First-principles data

Na$_{2}$GaI$_{3}$ (C2/m), C2/m order; HSE06; energy relative to the ordered Immm structure: 1.596 meV/atom
MgNi$_{2}$O$_{3}$ (C2/m); r2SCAN (remark: doubtful: two programs disagree under PBEsol); energy relative to the ordered Immm structure: -2.749 meV/atom
Cd$_{2}$SnS$_{3}$ (C2/m), C2/m order; rev-vdW-DF2 (remark: doubtful: it includes the strain energy of another functional's geometry); energy relative to the ordered Immm structure: -10.17 meV/atom
NaIn2Br3 (C2/c), C2 order with 56% unlike pairs; r2SCAN; energy relative to the ordered Immm structure: 4.188 meV/atom
Ba2SrO3 (Immm), Imm2 order; PBEsol; energy relative to the ordered Immm structure: 0.002 meV/atom
Ba$_{2}$SrCaP$_{2}$O (Cmme); HSE06; energy relative to the ordered Immm structure: -7.456 meV/atom
MgZnLa$_{2}$In$_{2}$ (Cmme); LDA (remark: doubtful: it includes the strain energy of another functional's geometry); energy relative to the ordered Immm structure: 14.84 meV/atom
CdSr$_{2}$O$_{3}$ (C2/c); r2SCAN; energy relative to the ordered Immm structure: 0.982 meV/atom
BaSr$_{2}$O$_{3}$ (Immm), Imm2 order; PBEsol; energy relative to the ordered Immm structure: 0.000 meV/atom
Y$_{2}$S$_{2}$Se (C2); SOGGA11; energy relative to the ordered Immm structure: 17.34 meV/atom
Ba$_{6}$Au$_{3}$Sb$_{2}$As (C2/m), C2/m order; r2SCAN+D4+SOC (remark: doubtful: it includes the strain energy of another functional's geometry); energy relative to the ordered Immm structure: 0.196 meV/atom
Eu$_{2}$SnSeTe$_{2}$ (Imm2); HSE06 (remark: doubtful: it includes the strain energy of another functional's geometry); energy relative to the ordered Immm structure: 4.926 meV/atom
CaMg2CdTe3Se (Fmm2); HSE06; energy relative to the ordered Immm structure: 20.84 meV/atom
VW$_{3}$O$_{8}$ (Pmmn); LDA (remark: doubtful: it includes the strain energy of another functional's geometry); energy relative to the ordered Immm structure: -19.36 meV/atom
BaSr2S3 (C2/m); HSE06; energy relative to the ordered Immm structure: -3.102 meV/atom; direction-averaged hole mass m$_{h}$ (harmonic mean): 0.554 m₀
Ru$_{2}$CuAl$_{6}$ (C2/m), C2/m order; optB88-vdW (remark: doubtful: it includes the strain energy of another functional's geometry); energy relative to the ordered Immm structure: -1.445 meV/atom